According to HISS, Ti3Mo2Si3 [Amm2] has a density of states within about 0.4 eV of the Fermi level of 0.427 states/eV per atom.

At the rVV10 level, the point defect Ga_Cd in Pt5CdP [P4/mmm] (1/4 substitution) shows a density of states within about 0.4 eV of the Fermi level of 0.427 states/eV per atom.

According to HISS, an ordered Mg0.2Zn0.8S0.8Te0.2(11-20) slab [R3m] (7.9 Å thin film) has a calculated smallest direct gap of 3.309 eV.

At the r²SCAN+D3(BJ)-ATM level, the point defect V_N^{0} (next to 2 Mg, 2 Sc and 1 Sn) in MgSc2SnN4 [Pmm2] (32-atom cell, chemical potentials of the pure elements) shows a formation energy of 2.43 eV.

At the DFT-r2SCAN level, the point defect Si_P (next to 1 B) in Ga2B3P5 [Imm2] (1/15 substitution) shows a substitution energy of 1.55 eV.

According to DFT-PBEsol, YBiSb4O8BrCl [I4mm] has a longitudinal speed of sound in a polycrystal of 4.549 km/s, a transverse speed of sound in a polycrystal of 2.555 km/s and an elastic Debye temperature of 336.6 K.

At the mBEEF level, the (11-20) surface of BaMgPdAl [R3m] (8.9 Å film) shows a density of states within about 0.2 eV of the Fermi level of 0.715 states/eV per atom.

At the DFT-r2SCAN level, an AgAl3(0 1 0) slab [Pmmn] (8.0 Å thin film) shows a surface energy of 1.11 J/m2.

According to DFT-r2SCAN, the point defect Ag_Pd (site 3 of 5) in Pd12Au3Bi [P4/mmm] (1/24 substitution) has a lattice constant a of 4.022 Å, a lattice constant c of 15.83 Å, a mean distance from the doped site to its 12 nearest neighbours of 2.834 Å and a change in volume per atom of 0.422 %.

At the DFT-r2SCAN level, the point defect Mn_Co in CoAl5 [I4/mcm] (1/4 substitution) shows a density of states within about 0.4 eV of the Fermi level of 0.353 states/eV per atom, a spin polarisation near the Fermi level of -15.97 %, a net spin moment of the cell of 1.83 μB and a largest spin moment on one atom of 2.053 μB.

At the rev-vdW-DF2 level, the (110) surface of Au4Cu [I4/mmm] (8.1 Å film) shows a work function of 5.28 eV.

At the N12 level, the (100) surface of PrMnGe [P4/nmm] (4.0 Å film) shows a magnetic moment of 1.64 μB/atom.

According to rMS-RPBEl, the (100) surface of Mg2Rh2Al [P4/mbm] (6.3 Å film) has a density of states within about 0.2 eV of the Fermi level of 0.449 states/eV per atom.

According to DFT-HSE06, a neutral N vacancy (next to 1 Si) in Mg2SnSiN4 [P2221] (32-atom cell) has a largest shift of a host atom of 0.303 Å.

According to DFT-r2SCAN, MgCd2SeTe2 [P1] has a lattice constant a of 4.518 Å, a lattice constant b of 9.031 Å and a lattice constant c of 10.05 Å.

At the DFT-PBEsol level, a L12 titanium trialuminide(1 1 1) slab [Pm-3m] (9.1 Å thin film) shows a work function of 4.43 eV.